HSE12 predicts that a neutral Zr vacancy defect in ZrTi$_{2}$N$_{3}$ (P-3m1, no. 164) (48-atom host supercell) has a density of states within about 0.4 eV of the Fermi energy of 0.271 states/eV per atom.

PBEsol+D3(BJ) gives LuAlH$_{6}$ (Fm-3m, no. 225) a calculated energy gap of 2.46 eV.